Simulation summary

Formula & Space group & Case & Functional & Remark & Result \\
\hline
AlNO4 & P63mc & - & r²SCAN & - & conduction-band effective mass 0.68 mₑ \\
orthorhombic Zn₃SeTe₂ & Imm2, No. 44 & - & GGA-PBE & - & cell volume per atom 27.4 Å3/atom \\
MoSSe & P-6m2 & - & PBE+D3(BJ) & - & cell volume per atom 18.5 Å3/atom \\
orthorhombic WPbO₄ (tungsten lead oxide) & Pnna, No. 52 & - & GGA-PBEsol & doubtful & harmonic average of the effective mass of holes over crystal directions 2.911 mₑ \\
orthorhombic HfSi₃O₈ & Fmm2, No. 42 & at 1.5 GPa & HSE06@PBE & - & calculated direct band gap 6.567 eV \\
hexagonal Ta₅P₆ (tantalum phosphide) & P6₃/mcm, No. 193 & - & vdW-DF-C09 & doubtful: it includes the strain energy of another functional's geometry & formation energy -0.60 eV atom⁻¹ \\
Ge₂MoCrTe₆ & - & two-dimensional crystal, uniaxial ΔL/L_0 = +1% along the in-plane direction orthogonal to a shortest lattice vector & GGA-PBE & - & ionization potential 5.04 eV \\
NbBiCl & P3m1 & - & r²SCAN & - & density of states N(E) averaged over approximately E_F ± 0.2 eV 0.532 states/eV per atom; Fermi-surface average of v_F 4.535 10⁵ m/s \\
monoclinic BaSrTi₂O₆ (barium strontium titanium oxide) & Cm, No. 8 & - & PET-OMat-S (machine-learned potential) & - & cell volume per atom 12.9 Å3/atom \\
cubic W₃Sb₇ (tungsten antimonide) & Im-3m, No. 229 & - & revTPSS & - & density of states N(E) averaged over approximately E_F ± 0.4 eV 0.799 states/eV per atom \\
orthorhombic NaAlOSe & Pmm2, No. 25 & at the lattice parameters of AgAlOSe & PBE+D3(BJ) & - & average nearest-neighbor distance ⟨d_NN⟩ 2.243 angstrom; ⟨d_NN⟩ (Na site, 4-fold coordination) 2.969 angstrom \\
tetragonal CeMo₂CSi₂ & P4/mmm, No. 123 & +1.5% (110) biaxial strain & GGA-PBE & doubtful & density of states N(E) averaged over approximately E_F ± 0.2 eV 0.835 states/eV per atom \\
rhombohedral CsGeCl₃ & - & -0.75% (0001) biaxial strain & GGA-PBE & - & ΔE vs. the undeformed cell 0.273 meV atom⁻¹; direction-averaged in-plane stress σ_ip (positive for tension) -0.121 GPa \\
rhombohedral GeBiSbS₄ & R3m, No. 160 & - & optB88-vdW & - & density of states N(E) averaged over approximately E_F ± 0.2 eV 0.493 states/eV per atom \\
trigonal Y₃C₂Br & P-3m1, No. 164 & +1.5% (0001) biaxial strain & optB88-vdW & - & cell volume per atom 20.1 Å3/atom \\
tetragonal RbLaSn₂O₆ (rubidium lanthanum tin oxide) & P4/mmm, No. 123 & - & r2SCAN+D3(BJ) & - & calculated band gap E_g 2.10 eV \\